First-principles data

Calculations on Hf0.5Zr0.5O2:Lu (6.25 cat%) in the monoclinic P21/c phase with compensating V_O on 1.56% of sites (in-plane lattice fixed to the polar phase's (001) plane at -2% biaxial strain, most stable orientation of this phase, one Hf15Zr15Lu2O63 special quasirandom structure) with r2SCAN+rVV10 yield an effective coordination number of Lu of 6.3, a mean bond length of Lu of 2.183 Å, an effective coordination number of Hf of 6.6, a mean bond length of Hf of 2.107 Å, an effective coordination number of Zr of 6.6 and a mean bond length of Zr of 2.120 Å.
Calculations on antipolar orthorhombic (Pbca) ZrO2 doped with 12.5 cat.% Lu, charge-compensated by oxygen vacancies on 3.12% of the O sites (cell and ions relaxed to zero stress, single Zr28Lu4O62 SQS cell) with r2SCAN+rVV10 yield an effective coordination number of Lu of 6.6, a mean bond length of Lu of 2.238 Å, an effective coordination number of Zr of 6.6, a mean bond length of Zr of 2.141 Å, an effective coordination number of O of 3.4 and a mean bond length of O of 2.149 Å.
Calculations on lutetium-doped tetragonal HfO2 (space group P42/nmc) with Lu on 18.8% of its cation sites and compensating vacancies on 4.69% of its O sites (cell and ions relaxed to zero stress, single Hf26Lu6O61 SQS cell) with r2SCAN+rVV10 (remark: the tetragonal cell is distorted, and is tetragonal only on average; nearer to cubic than to tetragonal) yield an effective coordination number of Lu of 7.3, a mean bond length of Lu of 2.275 Å, an effective coordination number of Hf of 6.8, a mean bond length of Hf of 2.140 Å, an effective coordination number of O of 3.6 and a mean bond length of O of 2.160 Å.
With r2SCAN+rVV10, we obtain for Lu/Ta co-substituted ZrO2 (monoclinic, P21/c) with cation fractions of 12.5% and 12.5%, respectively (cell and ions relaxed to zero stress, single Zr24Lu4Ta4O64 SQS cell) an effective coordination number of Lu of 6.7, a mean bond length of Lu of 2.217 Å, an effective coordination number of Zr of 6.7, a mean bond length of Zr of 2.141 Å, an effective coordination number of Ta of 6.5 and a mean bond length of Ta of 2.044 Å.
Calculations on non-polar orthorhombic (Pbcn) HfO2 with Lu on 6.25% of the cation sites and Ta on 6.25% of the cation sites (stress-free, one quasi-random Hf28Lu2Ta2O64 cell) with r2SCAN+rVV10 yield an effective coordination number of Lu of 5.9, a mean bond length of Lu of 2.183 Å, an effective coordination number of Hf of 5.8, a mean bond length of Hf of 2.080 Å, an effective coordination number of Ta of 5.7 and a mean bond length of Ta of 1.987 Å.
With r2SCAN+rVV10, we obtain for Lu/Ta co-substituted Hf0.5Zr0.5O2 (monoclinic, P21/c) with cation fractions of 12.5% and 12.5%, respectively (cell and ions relaxed to zero stress, single Hf12Zr12Lu4Ta4O64 SQS cell) an effective coordination number of Lu of 6.7, a mean bond length of Lu of 2.214 Å, an effective coordination number of Hf of 6.7, a mean bond length of Hf of 2.129 Å, an effective coordination number of Zr of 6.7 and a mean bond length of Zr of 2.138 Å.
Calculations on Lu-doped rutile TiO2 with 1 Lu replacing Ti and 1 interstitial H per 8 formula units (most stable of the configurations tested, unstressed, P1 space group) with r2SCAN+rVV10 (remark: not checked against measurements) yield an effective coordination number of Lu of 6, a largest displacement of Lu from its ideal site of 0.04 Å, a largest displacement of O from its ideal site of 0.25 Å, a mean bond length of H of 0.979 Å, a shortest bond of H of 0.979 Å and an effective coordination number of H of 1.
With r2SCAN+rVV10, we obtain for Hf0.5Zr0.5O2:Lu (12.5 cat%) in the monoclinic P21/c phase with compensating V_O on 3.12% of sites (cell and ions relaxed to zero stress, single Hf14Zr14Lu4O62 SQS cell) an effective coordination number of Lu of 6.5, a mean bond length of Lu of 2.221 Å, an effective coordination number of Hf of 6.5, a mean bond length of Hf of 2.117 Å, an effective coordination number of Zr of 6.6 and a mean bond length of Zr of 2.136 Å.
With r2SCAN+rVV10, we obtain for tetragonal (P42/nmc) ZrO2 with Lu on 6.25% of the cation sites and Ta on 6.25% of the cation sites (stress-free, one quasi-random Zr28Lu2Ta2O64 cell) an effective coordination number of Lu of 7.6, a mean bond length of Lu of 2.276 Å, an effective coordination number of Zr of 6.7, a mean bond length of Zr of 2.153 Å, an effective coordination number of Ta of 4.9 and a mean bond length of Ta of 1.961 Å.
Calculations on Hf0.5Zr0.5O2:Lu (18.8 cat%) in the monoclinic P21/c phase with compensating V_O on 4.69% of sites (cell and ions relaxed to zero stress, single Hf13Zr13Lu6O61 SQS cell) with r2SCAN+rVV10 (remark: the monoclinic phase is strongly distorted) yield an effective coordination number of Lu of 6.5, a mean bond length of Lu of 2.234 Å, an effective coordination number of Hf of 6.4, a mean bond length of Hf of 2.113 Å, an effective coordination number of Zr of 6.4 and a mean bond length of Zr of 2.132 Å.
Calculations on tetragonal HfO2:Lu,Nb (P42/nmc, 6.25% Lu and 6.25% Nb relative to all cations) (cell and ions relaxed to zero stress, single Hf28Lu2Nb2O64 SQS cell) with r2SCAN+rVV10 yield an effective coordination number of Lu of 7.4, a mean bond length of Lu of 2.271 Å, an effective coordination number of Hf of 6.6, a mean bond length of Hf of 2.134 Å, an effective coordination number of Nb of 4.5 and a mean bond length of Nb of 1.929 Å.
Calculations on monoclinic (P21/c) Hf0.5Zr0.5O2 with Lu on 6.25% of the cation sites and compensating vacancies on 1.56% of the O sites (stress-free, one quasi-random Hf15Zr15Lu2O63 cell) with r2SCAN+rVV10 yield an effective coordination number of Lu of 6.3, a mean bond length of Lu of 2.202 Å, an effective coordination number of Hf of 6.7, a mean bond length of Hf of 2.126 Å, an effective coordination number of Zr of 6.6 and a mean bond length of Zr of 2.139 Å.
Calculations on Pca2₁ HfO2 with Lu on 3.12% and Ta on 3.12% of the cation sites (cell and ions relaxed to zero stress, single Hf30LuTaO64 SQS cell) with r2SCAN+rVV10 yield an effective coordination number of Lu of 6.8, a mean bond length of Lu of 2.225 Å, an effective coordination number of Hf of 6.8, a mean bond length of Hf of 2.131 Å, an effective coordination number of Ta of 6.6 and a mean bond length of Ta of 2.046 Å.
With r2SCAN+rVV10, we obtain for Lu-Nb co-doped Pbcn HfO2 (12.5 cat.% Lu, 12.5 cat.% Nb) (cell and ions relaxed to zero stress, single Hf24Lu4Nb4O64 SQS cell) an effective coordination number of Lu of 5.8, a mean bond length of Lu of 2.182 Å, an effective coordination number of Hf of 5.8, a mean bond length of Hf of 2.079 Å, an effective coordination number of Nb of 5.5 and a mean bond length of Nb of 1.977 Å.
With r2SCAN+rVV10, we obtain for tetragonal Hf0.5Zr0.5O2:Lu,Ta (P42/nmc, 6.25% Lu and 6.25% Ta relative to all cations) (cell and ions relaxed to zero stress, single Hf14Zr14Lu2Ta2O64 SQS cell) an effective coordination number of Lu of 7.6, a mean bond length of Lu of 2.275 Å, an effective coordination number of Hf of 6.5, a mean bond length of Hf of 2.134 Å, an effective coordination number of Zr of 6.7 and a mean bond length of Zr of 2.154 Å.